Q: What does LAK ΔSCF on r2SCAN geometries give for an O atom (neighbours Ga at 1.89 Å (which has 4 O), Ga at 1.92 Å (4 O), Zn at 2.10 Å (4 O); 1.84 Å from the defect) at an O vacancy holding one H (charge +1; as H on metal; the missing O was bonded to 2 Ga and 1 Zn; nearest metals Ga at 1.7 Å, Zn at 2.2 Å, Ga at 2.2 Å, Zn at 2.8 Å and Ga at 3.2 Å) in amorphous In-Ga-Zn-O (In:Ga:Zn = 2:3:1) (remark: not checked against measurements; a learned potential made the glass; includes a lasting rearrangement of the glass; without the cell's charged background, about 0.2 eV higher per unit of positive charge)?
A: The O 1s core-level shift (CLS) from the mean O binding energy in the pristine film is 0.88 eV.

Q: What does GGA-PBEsol give for Ni at the coincidence interface of Ir(111) with Al-terminated α-Al2O3(0001) (one solute atom per 0.77 nm², matched at 3:1 surface cells, rotated by 30°, Al2O3 strained by -1.1% and -1.1%) (remark: not checked against measurements; an idealized interface, with no sites tried inside the Al2O3; the cell's two interfaces act on each other across the thin layer)?
A: The ΔE_seg for the most stable segregation site, bulk Ir substitutional reference (negative = attractive) is -0.25 eV.

Task: estimate the r2SCAN+rVV10 result for oxygen-deficient HfO2 in the antipolar Pbca phase, with 1.56% of oxygen sites empty and no charge compensation (pseudomorphic to the polar phase's (001) plane biaxially strained by 0%, adopting its own minimum-energy orientation, Hf32O63 cell).
Answer: cell volume divided by the number of cation sites 32.75 Å^3 and σin-plane, mean (+ tensile, − compressive) -0.4 GPa

Q: What does r2SCAN-D4/SMD//B3LYP-D4 give for H3PO4-assisted hydrolysis of the Si–N bond in the silicon nitride cluster model Si(NH2)3-NH2 in aqueous solution (extra explicit waters: 3, etchant: 1 M, mechanism: associative) (remark: this method missed its lab check)?
A: The Gibbs free energy of the first transition state (Si-O bond formation) relative to the separated reactants at 25 °C is -4.6 kJ mol⁻¹, the ΔG for forming the first intermediate, an adduct, from the separate reactants at 25 °C is -24.0 kJ mol⁻¹, the Gibbs free energy of the second intermediate (adduct) relative to the separated reactants at 25 °C is -84.0 kJ mol⁻¹ and the Gibbs energy ΔG of transition state 3 (hydrogen transfer step) with respect to infinitely separated reactants at 25 °C is -77.5 kJ mol⁻¹.

Task: estimate the r2SCAN + T-matrix and Boltzmann transport result for lead on the zinc site in GaInO4Zn (No. 160) (ordered structure, charge state +2, phonon-carrier scattering neglected, defect concentration 1×10²⁰ cm⁻³, directionally averaged) (remark: this method missed its lab check on dopants that give free carriers; the defect's scattering is probably a little low; the real, disordered material conducts heat much less well).
Answer: 200 K lattice thermal conductivity 25.0 W m⁻¹ K⁻¹, 400 K lattice thermal conductivity 12.4 W m⁻¹ K⁻¹ and 600 K lattice thermal conductivity 8.36 W m⁻¹ K⁻¹

Task: estimate the rev-vdW-DF2 result for AlH(CH3) adsorbed on Al-terminated RuAl(100) precovered with 1.9 dmbd per nm² (1.61 nm² cell, dmbd: 2,3-dimethylbutadiene) (remark: the program warned about an electronic state).
Answer: nearest surface Ru distance from adsorbate Al 2.58 Å, shortest Al-Al bond length at the adsorbate/surface interface 2.58 Å, nearest surface Al distance from adsorbate H 1.77 Å, length of the Al–C bond in the adsorbed state 1.98 Å, length of the C–H bond in the adsorbed state 1.10 Å and length of the Al–H bond in the adsorbed state 1.75 Å

Task: estimate the r2SCAN+rVV10 result for a surface Zr atom (bonded to 6 O, and to N of the adsorbate; 1.1 Å below the adsorbate-free surface's top heavy atom) beside intact adsorbed Zr(NMe2)4 on surface-hydroxylated m-ZrO2(-111) (4.5 OH_br/nm²) (adsorbed at an areal density of 0.75/nm²) (remark: a bond of the surface opens).
Answer: distance from Zr to its nearest bonded O neighbour 2.11 Å, largest bonded Zr–O distance 2.29 Å and Zr–N bond length to the adsorbate 2.44 Å

Task: estimate the HSE06 result for Rh on Ge's site in zinc-blende GeSi (F-43m) (ordered model, neutral, 1 unpaired electron) (remark: rough, as its electronic state depends on the k-points).
Answer: distance between Rh and its 3 nearest Si neighbours 2.31 Å, stretching force constant between rhodium and each of its 3 nearest silicon atoms 8.4 eV/Å², 4th shortest Rh–Si interatomic distance 2.32 Å and bond-stretching force constant k between Rh and its 4th closest Si atom 9.1 eV/Å²

Task: estimate the r²SCAN result for an O atom (bonded to 1 Ga and 2 Zn; 3.47 Å from the defect) at interstitial H (charge -1; as H on metal; nearest metals Ga at 1.6 Å, Ga at 3.3 Å, Ga at 3.4 Å, Ga at 3.5 Å and Ga at 3.5 Å) in amorphous gallium zinc oxide with an atomic Ga:Zn ratio of 2:1 (remark: such values missed their lab check; a learned potential made the glass; usually not the lowest form at this charge).
Answer: C_Q(¹⁷O) 5.31 MHz and electric-field-gradient (EFG) asymmetry η 0.65

Q: What does r2SCAN ΔSCF on r2SCAN+rVV10 geometries give for a C atom (in C2H6In; bonded to 3 H and In) of reacted InMe3 (split into C2H6In (on Al and F) and CH3 (on Al)) on AlN(0001), with three F for every four top Al atoms (coverage 1.00 per nm²) (remark: its lab check passed, but had no case like this; the slab has an unscreened polarization field; the slab's own field lowers the top's lines by roughly 0.55 eV against the substrate's; other products may be lower)?
A: The C 1s BE (vs. E_vac of the adsorbate-free surface, one-point calibration to experiment) is 290.11 eV.

Task: estimate the rev-vdW-DF2 result for the reaction CH3CH2I* → C2H5* + I* on Rh(111) precovered with 9.9 CO per nm² (1.01 nm² cell) (remark: this method missed its lab check on clean surfaces' barriers).
Answer: barrier height from the adsorbed reactant to the transition state 0.88 eV, ETS − E(separately adsorbed products) 0.97 eV and transition-state destabilisation relative to the clean surface, both energies referenced to the gas (positive = less stable) 0.95 eV

Q: What does rev-vdW-DF2 give for P on Cl's site in free-standing monolayer BiOCl (remark: a shallow level, mostly set by the cell's size; depends on the cell's size; one charge is never the lowest in HSE06 (negative U); such values missed their lab check)?
A: The (2+/+) level relative to the valence band maximum is 2.60 eV, the (2+/+) level's depth below the conduction band minimum is 0.15 eV and the vacuum-referenced (+2/+1) charge transition level is -5.06 eV.